DFT results

compound & system & method & remark & result \\
\hline
otherwise hydrogen-covered silicon (110) face & band of the Ge-Si stretch of SiH3 bonded to Ge (2 modes per cell) at the reacting site after the step Si2H6(g) → SiH3* + SiH3* (at two bonded surface atoms (bare Ge and bare Ge)), computational cell 1.3 nm² in area & rev-vdW-DF2 & the product may have lower forms & ω$_{harm}$ (intensity-weighted mean) 324 cm-1 \\
amorphous SiO$_{2}$ with 4.1 OH/nm² & gain peak (mostly the antisymmetric C-H stretch of CH3 bonded to O; the higher in wavenumber of 2 such) in the infrared difference spectrum (after less before, reacting groups only, field normal to the surface, 20 cm-1 line width) of the step O-H* + SiPh(OMe)3 → O-SiPh(OMe)2* + MeOH, computational cell 1.5 nm² in area & r2SCAN+rVV10 & such values missed their lab check in r2SCAN+rVV10; one small patch, and a learned potential made the glass; the product may have lower forms & harmonic vibrational frequency 3108 cm-1 \\
OH-terminated monoclinic HfO$_{2}$(001) (7.6 bridging OH nm⁻²) & band of the bend of OH bonded to three Hf (mixed with the bend of OH bonded to two Hf; the higher in wavenumber of 2 such; one mode per cell) at the reacting site after the step O-H* + HfCl4 → O-HfCl3* + HCl, computational cell 1.1 nm² in area & PBEsol & such values missed their lab check in r2SCAN+rVV10; the product may have lower forms & harmonic vibrational frequency 771 cm-1 \\